Calculated properties

crystal	symmetry	case	functional	remark	volumetric strain at a shear strain of 8.6% [%]	volumetric strain at a shear strain of 9.2% [%]	volumetric strain at a shear strain of 10.5% [%]	volumetric strain at a shear strain of 14% [%]
S2 Sn1	P-3m1, No. 164	1T, (0001)[1-100] shear, other stresses relaxed	r2SCAN+rVV10	the indices depend on the axes' setting, which may be turned 180° about c from the usual one	1.1	1.2	1.4	1.9